According to r²SCAN+rVV10, the reaction OH* + aniline → NHPh* + H2O (surface group's replacement) on hydroxylated In₂O₃ (bixbyite) (111), 3.4 bridging OH/nm^2 (in-plane supercell area 1.78 nm²) (remark: the product isn't quite the equation's) has a d_In-N (new bond, final state) of 2.16 Å. At the r²SCAN+rVV10 level, the reaction N-H* + InMe3 → N-InMe2* + CH4 (first ligand exchange) on Si(100)-(2×1) with one NH₂ and one H per dimer, all NH₂ on the same side of the dimer row (in-plane supercell area 1.18 nm²) shows a d_In-N (new bond, final state) of 2.14 Å. At the r²SCAN+rVV10 level, the reaction InCH3(g) + NH2* → NH(InH(CH3))* (insertion in a surface bond) at a surface Ga atom on GaN(0001) with H background coverage around the reaction site (H adatoms at 0.75 per surface atom, one of them on an adjacent Ga, 1.05 nm² cell) (remark: the surface rearranged as it relaxed) shows a d_In-N (new bond, final state) of 2.03 Å and a d_In-H (new bond, final state) of 2.05 Å. At the r²SCAN+rVV10 level, the reaction N-H* + InMe3 → N-InMe2* + CH4 (first ligand exchange) on α-cristobalite SiO₂(101) surface with 4.9 NH₂/nm² (A_cell = 1.63 nm²) (remark: the surface is metastable, as it has a lower form) shows a d_In–N (newly formed bond, final state) of 2.12 Å.